DFT results

Calculations on the transfer of CH3CH(CH2)CH3 from adsorbed Al(CH3CH(CH2)CH3)F to the Al-terminated γ-TiAl(110) surface to leave adsorbed AlF with r²SCAN+rVV10//rev-vdW-DF2 (remark: this method puts whole depositions too far uphill; the slab's lower magnetic state isn't used) yield a reaction energy (each species adsorbed separately) of 0.67 eV.
With rev-vdW-DF2, we obtain for the Langmuir–Hinshelwood step cyclo[C(CHC)CCHCHCH](a) + O(a) → cyclo[C(CHC)CCCHCH](a) + OH(a) over Ru(0001) (remark: not checked against measurements) a reaction energy (each species adsorbed separately) of 0.76 eV.
Calculations on the reaction HfCl4 → HfCl3* + Cl* at a full inhibitor layer of aniline (bound by aniline → C6H6N* + ½ H2; 4.3 per nm²), less one molecule per cell, on clean NiAl(110) (surface cell area 0.92 nm²) with rev-vdW-DF2//r²SCAN+rVV10 (remark: not checked against measurements) yield a reaction energy (from the separated reactants to the adsorbed products) of -0.41 eV.
With optB88-vdW//r²SCAN+rVV10, we obtain for the reaction O-H* + MoF6 → O-MoF5* + HF at a full inhibitor layer of butylphosphonic acid (bound by BuPO3H2 + OH* → PC4H10O3* + H2O; 3.4 per nm²), less one molecule per cell, on amorphous SiO2 with 4.1×10¹⁴ OH/cm² (surface cell area 1.45 nm²) (remark: not checked against measurements; one patch of a glass that a learned potential made; the separated products may be too high; the slab has a lower form) a reaction energy (from the separated reactants to the separated products) of -0.13 eV.
Calculations on dissociation of adsorbed NH3 into NH2* and H* on Al-terminated Al3Ti(110) with optB88-vdW//rev-vdW-DF2 (remark: not checked against measurements) yield a reaction energy (each species adsorbed separately) of -0.43 eV.
With RPBE//rev-vdW-DF2, we obtain for the AlH(CH3)2Br + TaBr4 → Al(CH3)2Br + TaHBr4 reaction with all species adsorbed on Al-terminated Al3Ta(110) (remark: this method puts whole depositions too far uphill) a reaction energy (each species adsorbed separately) of 0.22 eV.
Calculations on the reaction Ru(chd)(CO)2* → Ru(CO)2* + chd* on Ru/Si-terminated CsCl-type RuSi(110) (chd: 1,3-cyclohexadiene) with RPBE//rev-vdW-DF2 (remark: this method puts whole depositions too far uphill) yield a reaction energy (each species adsorbed separately) of 0.23 eV.
With rev-vdW-DF2//r²SCAN+rVV10, we obtain for the reaction O-H* + HfCp2Cl2 → O-Hf(C5H5)2Cl* + HCl (HfCp2Cl2 = dichlorobis(cyclopentadienyl)hafnium) at a full inhibitor layer of butanethiol (bound by BuSH + OH* → C4H9S* + H2O; 3.3 per nm²) on amorphous HfO2 with 6.7×10¹⁴ OH/cm² (surface cell area 1.19 nm²) (remark: not checked against measurements; a surface atom is drawn up, over an unknown barrier; one patch of a glass that a learned potential made) a reaction energy (from the separated reactants to the separated products) of 1.26 eV.
With optB88-vdW//rev-vdW-DF2, we obtain for the reaction Ir(cyclo[CH2CHCHCHCHCH])(MeCp)* → Ir(MeCp)* + cyclo[CH2CHCHCHCHCH]* on Ir(211) (remark: this method puts whole depositions too far uphill; a pose with a barely broken bond is lower) a reaction energy (each species adsorbed separately) of -0.75 eV.
Calculations on the etch step *Ti + *OH + HBr(g) → *Ti-Br + H2O(g) (HBr turning OH into H2O) on TiN(111), with a full layer of O in the places of the next N, and H on one O in three (0.93 nm² supercell) with RPBE//r²SCAN+rVV10 (remark: not checked against measurements) yield a reaction energy (from the separated reactants to the separated products) of 0.18 eV.
With optB88-vdW//r²SCAN+rVV10, we obtain for the reaction Hf(NO3)4 → HfN4O12* (with its ring open) at a full inhibitor layer of acetic acid (bound by AcOH → C2H3O2* + ½ H2; 7.4 per nm²), less one molecule per cell, on clean W(110) surface (surface cell area 1.48 nm²) (remark: not checked against measurements; the inhibitors move aside, over an unknown barrier) a reaction energy (from the separated reactants to the adsorbed products) of -2.66 eV.
Calculations on the reaction Si-O + HF → Si-F + H-O of one molecule with one Si-O bond in H-free a-SiO_xC_y with 9 at.% C (cell composition Si42C10O64) (one scissile bond of 1.67 Å selected for a low-lying transition state, with 4 O around the target Si and 2 Si around the leaving O, whose other bond is at 133° to it) with r²SCAN+rVV10 (remark: this method missed its lab check on reaction energies; the glass is a bond-switching model) yield a reaction energy (from the free gas and the empty glass, negative if favourable) of -1.85 eV.
Calculations on the reaction SiI3CH2CHCH2* → SiI2CH2CHCH2* + I* on Si-terminated IrSi(011) (axes b < a < c) with RPBE//rev-vdW-DF2 (remark: not checked against measurements) yield a reaction energy (each species adsorbed separately) of -1.83 eV.
Calculations on the reaction AlH2(Me-amd)* → AlH2* + Me-amd* on Al-terminated RuAl(100) (Me-amd: N,N'-dimethylacetamidinate) with optB88-vdW//rev-vdW-DF2 (remark: this method puts whole depositions too far uphill) yield a reaction energy (each species adsorbed separately) of -0.04 eV.
Calculations on Ir(CH2CHCH2)(CO)3* → Ir(CH2CHCH)(CO)3* + H* on Al/Ir-terminated IrAl(110) with optB88-vdW//rev-vdW-DF2 (remark: this method puts whole depositions too far uphill) yield a reaction energy (each species adsorbed separately) of 0.18 eV.
Calculations on the reaction Zn(C2H5)(acac)* → Zn(acac)* + C2H5* on Ni(111) (acac: acetylacetonate) with rev-vdW-DF2 (remark: this method puts whole depositions too far uphill) yield a reaction energy (each species adsorbed separately) of -0.17 eV.
With rev-vdW-DF2, we obtain for the reaction MoCl* + H* → Mo* + HCl* on Mo/Si-terminated tetragonal MoSi2(110) (remark: this method puts whole depositions too far uphill) a reaction energy (each species adsorbed separately) of 1.85 eV.
With RPBE//rev-vdW-DF2, we obtain for the reaction CHC* → CH* + C* on N-terminated ε-TaN(10-11) (remark: not checked against measurements) a reaction energy (each species adsorbed separately) of -0.05 eV.
With rev-vdW-DF2, we obtain for the reaction C2H2* → CHC* + H* on Si-terminated NiSi2(111) (remark: not checked against measurements) a reaction energy (each species adsorbed separately) of 0.86 eV.
With RPBE//rev-vdW-DF2, we obtain for the reaction HMe-amd* → Me-amd* + H* on Rh(111) (HMe-amd: N,N'-dimethylacetamidine, Me-amd: N,N'-dimethylacetamidinate) (remark: not checked against measurements) a reaction energy (each species adsorbed separately) of -0.35 eV.
With PBE0-D3(BJ) on r²SCAN+rVV10 geometries, we obtain for the reaction Al-N + NH3 → Al-NH2 + H-N of one molecule with one Al-N bond in amorphous-phase AlN (at one 1.86 Å bond picked for a low product, with the attacked Al bonded to 4 N, and the leaving N to 4 Al at angles of 94°, 101° and 139° to the bond) (remark: the same calculation in r2SCAN+rVV10 missed its lab check on reaction energies; a learned potential made the glass; other bonds change too; the search is unsure in glasses with a metal; the attacked bond doesn't fully break; includes a lasting rearrangement of the glass) a reaction energy (from the free gas and the empty glass, negative if favourable) of -1.07 eV.
With PBE0-D3(BJ) on r²SCAN+rVV10 geometries, we obtain for the reaction Zr-O + H2O → Zr-OH + H-O of one molecule with one Zr-O bond in amorphous Zr2Al2O7 (at one 2.38 Å bond picked as typical, with the attacked Zr bonded to 7 O, and the leaving O to 1 Al and 3 Zr at angles of 87°, 90° and 129° to the bond) (remark: the same calculation in r2SCAN+rVV10 missed its lab check on reaction energies; a learned potential made the glass; other bonds change too; the search is unsure in glasses with a metal; the molecule splits at another bond first; the attacked bond doesn't fully break) a reaction energy (from the free gas and the empty glass, negative if favourable) of 1.23 eV.
Calculations on the etch step (*Si)2(*SiH)SiBr + HBr(g) → (*Si)2SiBr2 + *SiH2 (HBr breaking the Si-Si dimer bond) on H-terminated Si(100)-(2×1) (one H per dimer atom) (cell area 1.18 nm²) with rev-vdW-DF2//r²SCAN+rVV10 (remark: not checked against measurements) yield a reaction energy (from the separated reactants to the product) of -0.56 eV.
With RPBE//rev-vdW-DF2, we obtain for the decomposition of adsorbed Rh(CH3C(CH2)CH3)(CO)2 to adsorbed Rh(CO)2 and CH3C(CH2)CH3 species on the Al/Rh-terminated (110) surface of RhAl (remark: this method puts whole depositions too far uphill) a reaction energy (each species adsorbed separately) of 0.18 eV.
Calculations on the reaction Br* + H* → HBr(g) (recombinative desorption) at facing atoms of two dimer rows (Ge-Br and Ge-H) on otherwise uncovered silicon (001) surface with 2×1 periodicity (2.36 nm² supercell) with HSE06-D3(BJ)//r²SCAN+rVV10 (remark: not checked against measurements; a bare dimer is flat rather than buckled in some state; a state with two lone dangling bonds may have a lower, spin-polarized form) yield a reaction energy (to the separated products) of 1.94 eV.
Calculations on the reaction OH* + aniline → NHPh* + H2O on amorphous WO3 with 4.1 × 10¹⁴ OH/cm² (model of W native oxide) (surface cell area 1.46 nm²) with HSE06-D3(BJ)//r²SCAN+rVV10 (remark: not checked against measurements; one patch of a glass that a learned potential made) yield a reaction energy (from the separated reactants to the separated products) of -0.20 eV and a reaction energy (from the separated reactants to the separated products, with the surface annealed) of -0.12 eV.
Calculations on Al–I bond cleavage in adsorbed AlI on Cu(111), leaving Al* and I* with rev-vdW-DF2 (remark: this method puts whole depositions too far uphill) yield a reaction energy (each species adsorbed separately) of 0.22 eV.
Calculations on the reaction [C2H5O]* + MoOCl4 → Cl* + [C2H5O]MoOCl3 at a full inhibitor layer of ethanol (bound by EtOH + OH* → C2H5O* + H2O; 5.4 per nm²) on amorphous Al2O3 with 7.2×10¹⁴ OH/cm² (surface cell area 1.11 nm²) with rev-vdW-DF2//r²SCAN+rVV10 (remark: not checked against measurements; one patch of a glass that a learned potential made; the slab has a lower form) yield a reaction energy (from the separated reactants to the adsorbed products) of -0.61 eV and a reaction energy (from the separated reactants to the separated products) of -0.56 eV.
With rev-vdW-DF2, we obtain for PF* → F* + P* dissociation on Si-terminated RhSi(011) (MnP type, axes b < a < c) (remark: not checked against measurements) a reaction energy (each species adsorbed separately) of -1.16 eV.
Calculations on the Br-transfer step from adsorbed BHBr to the Mo(321) surface, BHBr* → BH* + Br* with rev-vdW-DF2 (remark: not checked against measurements) yield a reaction energy (each species adsorbed separately) of -1.68 eV.
With r²SCAN+rVV10, we obtain for the reaction Si-O + NH3 → Si-NH2 + H-O of one molecule with one Si-O bond in Si27C18O45H54 supercell representing low-k OSG (SiCOH) with 2 terminal methyls per 3 Si (cleavage of one 1.63 Å bond chosen for a low-lying product, between an attacked Si bonded to 3 O and 1 C and a leaving O bridging 2 Si at an angle of 138°) (remark: this method missed its lab check on reaction energies; the glass is a bond-switching model) a reaction energy (from the free gas and the empty glass, negative if favourable) of 0.05 eV.
With r²SCAN+rVV10//rev-vdW-DF2, we obtain for the reaction C2H6* → 2 CH3* on Si-terminated NbSi2(10-12) (remark: not checked against measurements) a reaction energy (each species adsorbed separately) of -0.93 eV.